DFT results

| Formula | Symmetry | System | Functional | Remark | Principal ¹⁷⁷Hf hyperfine value (smallest in size) [MHz] | Principal ¹⁷⁷Hf hyperfine value (middle in size) [MHz] | Principal ¹⁷⁷Hf hyperfine value (largest in size) [MHz] |
|---|---|---|---|---|---|---|---|
| orthorhombic HfO2 | No. 29 | nitrogen incorporated on the oxygen sublattice, charge 0, spin 1/2, on the O site with 3 Hf at a mean 2.10 Å, about C1 symmetry, nucleus: Hf with 6 O at 2.04 to 2.23 Å and 1 N at 2.18 Å, 2.18 Å from the atom with the most spin | HSE06 | the electron may be partly the host's own; the isotropic part lacks core polarization | -16.2 | -17.4 | -18.9 |